Crystal & Symmetry & Theory & Result \\
\hline
Ru3AlSi2 & Pmma & r2SCAN & ω_log (r2SCAN) 22.6 meV; r2SCAN product λ⟨ω²⟩ of EPC constant and mean square phonon frequency 122 meV² \\
MnP-type PdSi & Pnma & r2SCAN & ω_log (r2SCAN) 16.9 meV; defect-free London length λL with the r2SCAN functional 42 nm; ξ_clean (r²SCAN) 6072 nm; r2SCAN product λ⟨ω²⟩ of EPC constant and mean square phonon frequency 178 meV² \\